{"formula": "BeBiP", "sg": "Pbcm", "xc": "r2SCAN+rVV10", "density [g/cm³]": 5.98, "cohesive energy [eV/atom]": 3.45, "states at Fermi level [per eV per atom]": 0.107}
{"formula": "TaMoFe4", "sg": "P63mc", "case": "double counting: fixed, bands: pbesol, kelvin: 600", "xc": "PBEsol+DMFT at 600 K with a fixed double counting", "magnetic ions' share of the states at the poorer edge of the gap by DMFT, taken as 0 if there is no gap or a wide band sets it [%]": 0.00}
{"formula": "Mn2ZnAl3", "sg": "Pmma", "case": "(203) surface", "xc": "r2SCAN", "surface energy [J/m2]": 1.2}
{"formula": "Ho2(SO4)3", "sg": "Pbcn", "experiment": "Ho2(SO4)3 (phase not stated): density 3.83 g/cm³ (296 K, sample not very pure, pycnometry)", "xc": "r2SCAN", "density [g/cm³]": 3.76, "energy above competing phases [meV/atom]": -232}
{"formula": "In2TeSe", "sg": "P-6m2", "xc": "r2SCAN+rVV10", "volume [Å³/atom]": 32}
{"formula": "GdCo4B", "sg": "P6/mmm", "experiment": "saturation moment per atom 0.542 μB", "xc": "r2SCAN", "largest atomic moment [μB]": 7.23, "magnetisation [T]": 0.40, "size of the spin polarisation at Fermi level [%]": 32, "lead of parallel spins over the best other order [meV per magnetic atom]": -49}
{"formula": "Ta3Te5", "sg": "C2/m", "xc": "r2SCAN", "formation energy [eV/atom]": -0.4}
{"formula": "ZrTiCu2Al2", "sg": "I-42d", "xc": "r2SCAN", "magnetic moment [μB/atom]": 0.0}